- one Br atom on free-standing monolayer 1H-MoS2 with one S vacancy in the upper face, at the transition state for passing through: r²SCAN+rVV10 (remark: bonds of the sheet break open) vertical height above the monolayer's mid-plane -0.80 Å, net Bader charge of bromine -0.35 e, site-projected magnetic moment of Br inside its PAW sphere 0.01 μB, minimum interatomic distance d_min between guest bromine and the sheet's molybdenum 2.43 Å, largest sheet-atom displacement 1.57 Å, host-sheet strain energy E_strain 7.71 eV
- single Pt atom on a free-standing 1H-MoS2 sheet one layer thick, with one S vacancy on its upper face, stretched 4% biaxially, landing site for approach from below: r²SCAN+rVV10 (remark: this method missed its lab check) h above the central plane of the sheet -2.62 Å